With PET-OMat-S (machine-learned potential), we obtain for rhombohedral CrHfCN (R3m) (remark: not the ground state) a Voigt–Reuss–Hill shear modulus of 140.1 GPa, a polycrystalline Young's modulus (Hill) of 347.2 GPa, a c11 of 432.5 GPa, a c12 of 146.1 GPa, a c13 of 116.8 GPa and a c33 of 379.7 GPa.
Calculations on monoclinic SnPtSSe3 (Pm) with MACE-MPA-0+D3(BJ) (machine-learned potential) yield a Voigt–Reuss–Hill shear modulus of 21.11 GPa, a polycrystalline Young's modulus (Hill) of 54.38 GPa and a ν_VRH of 0.288.
Calculations on trigonal Sc2CuGa3 (P3m1) with PET-OMAD-S (machine-learned potential) yield a Voigt–Reuss–Hill shear modulus of 62.83 GPa, a polycrystalline Young's modulus (Hill) of 152.4 GPa, a c11 of 180.2 GPa, a c12 of 67.87 GPa, a c13 of 41.20 GPa and a c33 of 144.3 GPa.
With PET-OMat-S (machine-learned potential), we obtain for Ca4SbAsBr2 (I-4m2) a Voigt–Reuss–Hill shear modulus of 17.00 GPa, a polycrystalline Young's modulus (Hill) of 41.87 GPa, a c11 of 73.24 GPa, a c12 of 23.93 GPa, a c13 of 14.39 GPa and a c33 of 23.16 GPa.
Calculations on rhombohedral Mn2Ni3 (R-3m) with PET-OMat-S (machine-learned potential) yield a Voigt–Reuss–Hill shear modulus of 103.0 GPa, a polycrystalline Young's modulus (Hill) of 261.9 GPa, a c11 of 359.8 GPa, a c12 of 134.7 GPa, a c13 of 86.69 GPa and a c33 of 382.5 GPa.
Calculations on hexagonal ZrMoSi (P-62m) with PET-OMat-S (machine-learned potential) yield a Voigt–Reuss–Hill shear modulus of 86.15 GPa, a polycrystalline Young's modulus (Hill) of 220.9 GPa, a total energy with respect to the Pnma structure of 56.27 meV per atom, a ν_VRH of 0.282, a longitudinal sound velocity vl (polycrystalline) of 6.347 km/s and a transverse elastic wave velocity in the polycrystal of 3.496 km/s.
With Stillinger-Weber (force field), we obtain for CdZn2HgS4 (I-4) a Voigt–Reuss–Hill shear modulus of 28.39 GPa, a polycrystalline Young's modulus (Hill) of 75.47 GPa, a c11 of 106.0 GPa, a c12 of 59.27 GPa, a c13 of 57.48 GPa and a c33 of 101.9 GPa.
With rVV10, we obtain for monoclinic MgNi2Cl6 (C2/m) a Voigt–Reuss–Hill shear modulus of 14.82 GPa, a polycrystalline Young's modulus (Hill) of 38.04 GPa, a highest spin moment of any atom of 1.493 Bohr magnetons and a ν_VRH of 0.283.
With MACE-MPA-0 (machine-learned potential), we obtain for HfZr2TiN4 (Fmmm) a Voigt–Reuss–Hill shear modulus of 133.1 GPa, a polycrystalline Young's modulus (Hill) of 341.7 GPa, a maximum phonon frequency at Γ (simulation cell) of 538.1 cm⁻¹, a relative energy E_rel (reference: Pmmm ordering) of -12.50 meV per atom, a ν_VRH of 0.283 and a longitudinal sound velocity vl (polycrystalline) of 7.247 km/s.
Calculations on Co2Rh3NiAl6 (Pm) with PET-OMat-S (machine-learned potential) yield a Voigt–Reuss–Hill shear modulus of 73.35 GPa, a polycrystalline Young's modulus (Hill) of 193.3 GPa, a ν_VRH of 0.317, a longitudinal sound velocity vl (polycrystalline) of 6.237 km/s, a transverse elastic wave velocity in the polycrystal of 3.225 km/s and a θD from the mean sound velocity of 460.7 K.
Calculations on ZrTiVN3 (P-3m1) (P-3m1 order with 33% unlike pairs) with SevenNet-0 (machine-learned potential) yield a Voigt–Reuss–Hill shear modulus of 79.05 GPa, a polycrystalline Young's modulus (Hill) of 213.6 GPa, a maximum phonon frequency at Γ (simulation cell) of 534.2 cm⁻¹, a relative energy E_rel (reference: P3m1 ordering) of -8.804 meV per atom, a ν_VRH of 0.351 and a longitudinal sound velocity vl (polycrystalline) of 7.408 km/s.
Calculations on rhombohedral ordered Hg0.75Zn0.25Se0.5Te0.5 (R3m) with Stillinger-Weber (force field) yield a Voigt–Reuss–Hill shear modulus of 17.26 GPa, a polycrystalline Young's modulus (Hill) of 46.29 GPa, a c11 of 73.88 GPa, a c12 of 37.30 GPa, a c13 of 34.62 GPa and a c33 of 75.60 GPa.
With PET-OMAD-S (machine-learned potential), we obtain for cubic TiCu3 (Fm-3m) a Voigt–Reuss–Hill shear modulus of 40.61 GPa, a polycrystalline Young's modulus (Hill) of 111.6 GPa, a c11 of 158.7 GPa, a c12 of 142.3 GPa, a c44 of 99.49 GPa and a ν_VRH of 0.374.
With SevenNet-l3i5 (machine-learned potential), we obtain for trigonal Fe7SnAl4 (P-3m1) a Voigt–Reuss–Hill shear modulus of 45.91 GPa, a polycrystalline Young's modulus (Hill) of 125.5 GPa, a c11 of 270.1 GPa, a c12 of 113.8 GPa, a c13 of 99.59 GPa and a c33 of 244.4 GPa.
With EAM (force field), we obtain for trigonal Ni2Cu4Al9 (P-3m1) a Voigt–Reuss–Hill shear modulus of 9.20 GPa, a polycrystalline Young's modulus (Hill) of 26.66 GPa, a c11 of 104.1 GPa, a c12 of 100.1 GPa, a c13 of 65.08 GPa and a c33 of 125.0 GPa.
With PET-OMat-S (machine-learned potential), we obtain for BaCuZn2 (Cmcm) a Voigt–Reuss–Hill shear modulus of 16.62 GPa, a polycrystalline Young's modulus (Hill) of 43.86 GPa, a ν_VRH of 0.320, a longitudinal sound velocity vl (polycrystalline) of 3.257 km/s, a transverse elastic wave velocity in the polycrystal of 1.677 km/s and a θD from the mean sound velocity of 195.8 K.
Calculations on cubic Ba4P2S (Fd-3m) with PET-OMAD-S (machine-learned potential) yield a Voigt–Reuss–Hill shear modulus of 4.16 GPa, a polycrystalline Young's modulus (Hill) of 11.89 GPa, a c11 of 30.60 GPa, a c12 of 27.54 GPa, a c44 of 7.90 GPa and a ν_VRH of 0.431.
Calculations on orthorhombic V6MoFe (Cmmm) with MACE-MPA-0 (machine-learned potential) yield a Voigt–Reuss–Hill shear modulus of 67.00 GPa, a polycrystalline Young's modulus (Hill) of 182.3 GPa, a total energy with respect to the P4/mmm structure of -9.51 meV per atom, a ν_VRH of 0.360, a longitudinal sound velocity vl (polycrystalline) of 6.562 km/s and a transverse elastic wave velocity in the polycrystal of 3.069 km/s.
Calculations on rhombohedral PbMg2As2O8 (R-3) with SevenNet-0 (machine-learned potential) yield a Voigt–Reuss–Hill shear modulus of 33.82 GPa, a polycrystalline Young's modulus (Hill) of 85.33 GPa, a c11 of 159.7 GPa, a c12 of 69.53 GPa, a c13 of 34.18 GPa and a c33 of 50.13 GPa.
With SevenNet-l3i5 (machine-learned potential), we obtain for orthorhombic CaCoIn2 (Cmcm) a Voigt–Reuss–Hill shear modulus of 19.50 GPa, a polycrystalline Young's modulus (Hill) of 52.27 GPa, a ν_VRH of 0.341, a longitudinal sound velocity vl (polycrystalline) of 3.590 km/s, a transverse elastic wave velocity in the polycrystal of 1.766 km/s and a θD from the mean sound velocity of 211.2 K.
With GGA-PBEsol, we obtain for tetragonal BeMgO2 (I-42d) a Voigt–Reuss–Hill shear modulus of 68.75 GPa, a polycrystalline Young's modulus (Hill) of 180.2 GPa, a c11 of 255.0 GPa, a c12 of 119.9 GPa and a c13 of 141.3 GPa.
With MACE-MPA-0 (machine-learned potential), we obtain for monoclinic CoPtNi4 (C2/m) a Voigt–Reuss–Hill shear modulus of 100.2 GPa, a polycrystalline Young's modulus (Hill) of 260.9 GPa, a ν_VRH of 0.301, a longitudinal sound velocity vl (polycrystalline) of 5.552 km/s, a transverse elastic wave velocity in the polycrystal of 2.961 km/s and a θD from the mean sound velocity of 432.2 K.
Calculations on tetragonal Pd12AuGe3 (P4/mmm) with PET-OMat-S (machine-learned potential) yield a Voigt–Reuss–Hill shear modulus of 39.57 GPa, a polycrystalline Young's modulus (Hill) of 109.3 GPa, a c11 of 181.9 GPa, a c12 of 140.9 GPa, a c13 of 136.7 GPa and a c33 of 184.9 GPa.
With PET-OMat-S (machine-learned potential), we obtain for orthorhombic Cs2TiBr4I2 (Immm) a Voigt–Reuss–Hill shear modulus of 3.93 GPa, a polycrystalline Young's modulus (Hill) of 9.86 GPa, a ν_VRH of 0.254, a longitudinal sound velocity vl (polycrystalline) of 1.727 km/s, a transverse elastic wave velocity in the polycrystal of 0.992 km/s and a θD from the mean sound velocity of 95.16 K.